Q: What does r²SCAN on HSE06 geometries give for the Cl–C complex (Cl_{C}–C_{Si}) in 4H-SiC (P63mc) (4H polytype, charge +2, spin 1/2, on the hexagonal site of Si and the quasi-cubic site of C, about Cs symmetry, nucleus: Si with 4 C at 1.90 to 1.98 Å, 3.2 Å from the atom with the most spin) (remark: the isotropic part lacks core polarization)?
A: The isotropic HFCC of ²⁹Si is -124 MHz and the ²⁹Si anisotropic HFCC A_aniso (A∥ = A_iso + 2A_aniso) is -6.03 MHz.

Task: estimate the optB88-vdW//rev-vdW-DF2 result for the reaction Hf(CH3O)(MeCp)2(NH3)* → Hf(CH3OH)(MeCp)2(NH2)* on Hf/N-terminated HfN(100) (remark: this method puts whole depositions too far uphill).
Answer: energy of reaction with all species adsorbed separately 0.49 eV

Task: estimate the optB86b-vdW on r²SCAN geometries result for the Sn interstitial (Sn_{i}) in hexagonal Pd2Si (P-62m) (remark: not checked against measurements; a lower, disordered structure isn't counted).
Answer: solution energy of Sn relative to bulk Sn 0.70 eV

Q: What does rev-vdW-DF2 give for the surface reaction H2O(ads) → OH(ads) + H(ads) on Ru(10-15) precovered with 1.8 ethylcyclopentadienyl groups per nm² (1.69 nm² surface supercell) (remark: this method missed its lab check on clean surfaces' barriers)?
A: The activation barrier relative to the adsorbed reactant is 0.60 eV and the reverse barrier height, Eb,rev, from products at infinite separation on the surface is 1.50 eV.

Task: estimate the optB88-vdW//rev-vdW-DF2 result for CH3N on θ-CuAl2(101), Al/Cu termination (remark: the same calculation in rev-vdW-DF2 missed its lab check).
Answer: E_f [CH4(g)/NH3(g)/H2(g) reference] 0.10 eV

Task: estimate the DFT-PBEsol result for a kink in the [1-11]-oriented step on the (110) surface of cubic NiAl (Pm-3m) (unreconstructed vicinal (6 5 -2) surface, kink spacing 8.3 Å, terrace width 7.7 Å, kink with 0.5 extra Al atoms relative to bulk and terraces, Al atom with 13 neighbours within 2.98 Å).
Answer: outward relaxation perpendicular to the vicinal surface relative to the bulk-terminated position 0.08 Å and mean bond strain with respect to the bulk crystal 0.0 %

Task: estimate the DFT-r2SCAN result for an O atom (bonded to 1 In, 1 Ga and 2 Zn; 3.67 Å from the defect) at interstitial H (charge -1; as a hydroxyl; nearest metals Zn at 2.4 Å, Zn at 2.5 Å, Ga at 2.9 Å, Ga at 3.2 Å and In at 3.3 Å) in non-crystalline In–Ga–Zn oxide with [In]:[Ga]:[Zn] = 3:1:2 (remark: such values missed their lab check; a learned potential made the glass; it may ionize in a larger cell; metals trap two of the electrons, and in HSE06 such forms are almost never as stable as charge +1; includes a lasting rearrangement of the glass; the sign means little, as η is near 1).
Answer: ¹⁷O quadrupole coupling constant (C_Q) 3.21 MHz and quadrupolar asymmetry 0.93

Q: What does DFT-r2SCAN give for an O atom (bonded to 3 Ga; 3.18 Å from the defect) at an O vacancy (charge +2; the missing O was bonded to 3 Ga; nearest metals Ga at 1.6 Å, Ga at 2.1 Å, Ga at 2.2 Å, Ga at 3.1 Å and Ga at 3.3 Å) in non-crystalline Ga2O3 (remark: such values missed their lab check; a learned potential made the glass; includes a lasting rearrangement of the glass)?
A: The ¹⁷O quadrupole coupling constant (C_Q) is 3.78 MHz and the quadrupolar asymmetry is 0.86.